PBEsol+DMFT predicts that Ta6WCo5 (space group Immm) (remark: not the ground state) has a maximum long-time d-shell magnetic moment in the paramagnetic phase of 0.816 μ_B, a largest unscreened (instantaneous) d-shell local moment of 1.587 μ_B and a mass enhancement m*/m of 2.022. PBEsol+DMFT gives the (100) surface of Ni6SnSe2 (space group I4mm) (5.5 Å film) a maximum long-time d-shell magnetic moment in the paramagnetic phase of 0.258 μ_B, a largest unscreened (instantaneous) d-shell local moment of 1.046 μ_B and a mass enhancement m*/m of 1.781. PBEsol+DMFT gives a B dopant on a C site (B_C) (site 1 of 2) in V8Ga2C3N3 (space group P-3m1, No. 164) (16.7% B) a maximum long-time d-shell magnetic moment in the paramagnetic phase of 0.416 μ_B and a largest unscreened (instantaneous) d-shell local moment of 1.836 μ_B. PBEsol+DMFT gives P substituting for C in Cr2C (space group R-3m) (14.3% P) a maximum long-time d-shell magnetic moment in the paramagnetic phase of 0.342 μ_B and a largest unscreened (instantaneous) d-shell local moment of 1.991 μ_B. PBEsol+DMFT gives Ti6PdIn (space group Pm-3, No. 200) a maximum long-time d-shell magnetic moment in the paramagnetic phase of 0.242 μ_B and a largest unscreened (instantaneous) d-shell local moment of 1.677 μ_B. PBEsol+DMFT predicts that ScCo4Sb2 (space group P42/mnm, No. 136) has a maximum long-time d-shell magnetic moment in the paramagnetic phase of 0.560 μ_B, a largest unscreened (instantaneous) d-shell local moment of 1.503 μ_B and a mass enhancement m*/m of 1.857. PBEsol+DMFT predicts that WCr2PtN (space group P4/mmm, No. 123) has a maximum long-time d-shell magnetic moment in the paramagnetic phase of 0.831 μ_B and a largest unscreened (instantaneous) d-shell local moment of 2.182 μ_B. PBEsol+DMFT gives a neutral Li interstitial defect (Li_i) in CoBiAsO5 (space group P-1, No. 2) (32-atom cell) a maximum long-time d-shell magnetic moment in the paramagnetic phase of 2.895 μ_B and a largest unscreened (instantaneous) d-shell local moment of 2.917 μ_B. PBEsol+DMFT gives the (001) surface of MoCo2 (space group Cmcm) (8.2 Å film) a maximum long-time d-shell magnetic moment in the paramagnetic phase of 0.436 μ_B, a largest unscreened (instantaneous) d-shell local moment of 1.818 μ_B and a mass enhancement m*/m of 1.604. PBEsol+DMFT predicts that NbRhCo4 (space group F-43m, No. 216) has a maximum long-time d-shell magnetic moment in the paramagnetic phase of 0.568 μ_B and a largest unscreened (instantaneous) d-shell local moment of 1.744 μ_B. PBEsol+DMFT predicts that an Os dopant on a Fe site (Os_Fe) in Fe2PtPdSi2 (space group P4mm, No. 99) (1 in 8) has a maximum long-time d-shell magnetic moment in the paramagnetic phase of 1.727 μ_B and a largest unscreened (instantaneous) d-shell local moment of 2.242 μ_B. PBEsol+DMFT predicts that a (110)-oriented MgFeRhPt surface (space group F-43m, No. 216) (4.3 Å film) has a maximum long-time d-shell magnetic moment in the paramagnetic phase of 2.896 μ_B and a largest unscreened (instantaneous) d-shell local moment of 3.036 μ_B. PBEsol+DMFT gives a (110)-oriented FeCo5 surface (space group P4/mmm, No. 123) (5.2 Å film) a maximum long-time d-shell magnetic moment in the paramagnetic phase of 2.532 μ_B and a largest unscreened (instantaneous) d-shell local moment of 2.756 μ_B. PBEsol+DMFT predicts that a Fe dopant on a Ta site (Fe_Ta) (next to 5 Se and 1 Te) in Ta2W2Se7Te (space group Pm, No. 6) (1 in 4) has a maximum long-time d-shell magnetic moment in the paramagnetic phase of 0.860 μ_B and a largest unscreened (instantaneous) d-shell local moment of 2.014 μ_B. PBEsol+DMFT predicts that MgRuIrSn (space group F-43m, No. 216) has a maximum long-time d-shell magnetic moment in the paramagnetic phase of 0.080 μ_B and a largest unscreened (instantaneous) d-shell local moment of 1.362 μ_B. PBEsol+DMFT predicts that the (110) surface of HoNiBi (space group F-43m) (4.5 Å film) has a maximum long-time d-shell magnetic moment in the paramagnetic phase of 0.023 μ_B and a largest unscreened (instantaneous) d-shell local moment of 0.947 μ_B.